According to optB88-vdW, BaNb7O9 in P4/mmm has a density of states within about 0.4 eV of the Fermi level of 0.287 states/eV per atom. According to LDA, monoclinic Ni3Sn2 in C2/m, no. 12 has a density of states within about 0.4 eV of the Fermi level of 0.573 states/eV per atom. At the PBEsol level, orthorhombic Sr2Pt4AlSi3 in C222, no. 21 shows a density of states within about 0.4 eV of the Fermi level of 0.543 states/eV per atom. According to r²SCAN+SOC, an As-for-Se substitution (As(Se)) (next to 1 V and 2 Zr) in monoclinic ZrVSe4 in P2/m, no. 10 (with 25% arsenic) has a density of states within about 0.4 eV of the Fermi level of 0.483 states/eV per atom, a net spin moment of the cell of 0.579 μB, a largest spin moment on one atom of 0.994 μB and a largest orbital moment on one atom, in size of 0.026 μB. According to PBEsol, CaHf5Al2N2 in P1 (close pair) has a density of states within about 0.4 eV of the Fermi level of 0.555 states/eV per atom and an interaction energy of the pair (negative for attraction) of -0.035 eV. At the HISS level, Sr2Pt4Zn3Al in P-4m2 shows a density of states within about 0.4 eV of the Fermi level of 0.277 states/eV per atom. According to r²SCAN, Ba2MgAg2 in P4/mbm has a density of states within about 0.4 eV of the Fermi level of 0.684 states/eV per atom. According to mBEEF, Fe6AlSi in P4/mmm has a density of states within about 0.4 eV of the Fermi level of 0.477 states/eV per atom, a spin polarisation near the Fermi level of -24.54 % and a largest spin moment on one atom of 2.508 μB.